Computed values

DFT (PBEsol) run on tetragonal BiCoLa3(100) surface (I4/mcm, no. 140), 3.7 Å film finished: work function = 2.25 eV